Simulation summary

[r2SCAN on r2SCAN+rVV10 geometries] amorphous InGaZnO4 surface at a coverage of 6.9 OH per nm², intact adsorbed GaCl3, adsorbed at a surface density of 0.86 × 10¹⁴ per cm² (remark: one small patch, and a learned potential made the glass; the surface is metastable, as it has a lower form; at best metastable, as a reacted form is lower): ΔVL on adsorption with respect to the adsorbate-free substrate = 0.63 eV